## gas-phase dissociative ionization e⁻ + BPhCl2 → BCl2 + Ph⁺ + 2 e⁻
B2GP-PLYP-D3(BJ)//ωB97X-D3(BJ) results
remark: not checked against measurements
thermochemical onset at 0 K: 13.30 eV

## amorphous Ga2O3, Ga atom (bonded to 5 O; 3.81 Å from the defect) at an O vacancy (charge 0; the missing O was bonded to 3 Ga; nearest metals Ga at 1.6 Å, Ga at 1.7 Å, Ga at 1.8 Å, Ga at 3.2 Å and Ga at 3.4 Å)
HSE06 on r2SCAN geometries results
remark: such values missed their lab check; a learned potential made the glass
C_Q (e²qQ/h) of ⁷¹Ga: -17.6 MHz

## a single Co adatom on TiN(111), with a full layer of O in the places of the next N, and H on one O in three, unreacted with the surface
r2SCAN+rVV10 results
remark: this method missed its lab check; rests on an intact structure that is metastable against reacting with the surface; an idealized termination
adsorption energy relative to the isolated gas-phase atom (positive = exothermic): 1.78 eV

## a-InGaZnO (In:Ga:Zn = 1:3:6), Ga atom (bonded to 5 O; 3.55 Å from the defect) at interstitial H (charge -1; as H on metal; nearest metals Zn at 1.6 Å, Zn at 1.8 Å, Zn at 2.6 Å, Ga at 2.9 Å and Ga at 3.4 Å)
HSE06 on r2SCAN geometries results
remark: such values missed their lab check; a learned potential made the glass; usually not the lowest form at this charge; includes a lasting rearrangement of the glass; the sign means little, as η is near 1
C_Q (e²qQ/h) of ⁷¹Ga: 11.7 MHz